DFT results

Within PET-OMat-S (machine-learned potential), CuAu-ordered GaAlAs2 (space group P-4m2) (-0.75% biaxial strain in the (100) plane) is found to have an energy relative to the unstrained cell of 1.125 meV/atom and a mean in-plane stress, positive in tension of -1.028 GPa.
AlGaP2 (space group #115) (3 + 3 superlattice) was studied in GFN1-xTB (tight binding), where its volume equals 22 Å³/atom.
CaRh2C2 (space group #70) was studied in r²SCAN+SOC, where its calculated band gap equals 0.0 eV.
Within PBEsol, Y2CrN (space group #166) (+3% biaxial strain in the (0001) plane) is found to have a net moment of 0.8 μB/atom.
MgZn5S5Se (space group P3m1) was studied in PBEsol, where its lowest optical phonon at the zone centre (negative if imaginary) equals 34.38 cm⁻¹, its mean electronic relative permittivity equals 5.931, its mean lattice thermal conductivity at 300 K equals 12.49 W/(m K), its lattice thermal conductivity across the c axis at 300 K equals 14.69 W/(m K), its mean lattice thermal conductivity at 300 K with a single isotope of each element equals 13.03 W/(m K) and its long-wavelength refractive index (mean over directions) equals 2.435.
Within B3LYP, NaLa2InTe4 (space group #10) is found to have a calculated band gap of 1.9 eV.
SrFe2O6 (space group P-31m) was studied in HSE06 (remark: not the ground state; doubtful), where its mean electron mass equals 2.54 m_e.
MgScTiCSn (space group #47) was studied in HSE06, where its density of states within about 0.4 eV of the Fermi level equals 0.416 states/eV per atom and its energy of mixing from MgSc2CSn and MgTi2CSn in the P4/mmm structure equals 31.91 meV/atom.
Be3HgTe4 (space group #215) (+1.5% biaxial strain in the (110) plane) was studied in PBEsol, where its calculated smallest direct gap equals 0.868 eV.
HfZr2TiO8 (space group #35) was studied in r²SCAN, where its energy of formation equals -3.6 eV/atom.
Within HSE06+D3(BJ), W2MoS5Te (space group #156) is found to have a mean electron mass of 0.39 m_e.
Within HSE06, NiPtAg2O4 (space group #10) (-1.5% uniaxial strain along [010]) is found to have a lattice constant a of 6.176 Å, a lattice constant b of 2.887 Å, a lattice constant c of 6.388 Å, a density of 8.697 g/cm³, a mean distance to the nearest neighbour of 1.989 Å and a shortest distance from Ni to its first shell of neighbours of 1.880 Å.
Cd2HgZnTe4 (space group #156) (+6.75% shear strain between [0001] and [11-20]) was studied in LDA, where its energy relative to the unstrained cell equals 6.166 meV/atom and its shear stress equals 0.908 GPa.
Within MACE-MPA-0 (machine-learned potential), Pt4AgTi3Cu2 (space group #47) is found to have a volume of 15 Å³/atom.
InGaAlAs3 (space group Imm2) was studied in PET-OMAD-S+D3(BJ) (machine-learned potential), where its volume equals 24 Å³/atom.
Within LDA, TiWCoPt (space group #47) is found to have a calculated band gap of 0.0 eV.